Computed values

Crystal & Symmetry & Case & Method & Remark & Result \\
\hline
Ti$_{5}$N$_{2}$ & #2 & neutral v$_{\mathrm{Ti}}$ (site 2 of 3), 28-atom cell & LDA & - & D(E) averaged from about 0.4 eV below to about 0.4 eV above E$_{F}$ 0.800 states/eV per atom \\
AuAs$_{2}$F$_{12}$ & #2 & Cl$_{\mathrm{F}}$ (site 5 of 6), 1 in 24 & HSE06+D3(BJ) & doubtful: it includes the strain energy of another functional's geometry & energy of substitution 0.5 eV \\
ε-FeSi & P213 & Ag substituting for Fe, 1 in 32 & r2SCAN & - & lattice parameter a 4.456 Å; average of the 13 shortest interatomic distances from the doping site 2.628 Å; relative change in volume per atom 3.624 % \\
Ti$_{2}$Hf$_{3}$Ge$_{3}$ & #193 & Si$_{\mathrm{Ge}}$, 1 in 12 & r2SCAN+SOC & - & D(E) averaged from about 0.4 eV below to about 0.4 eV above E$_{F}$ 0.524 states/eV per atom \\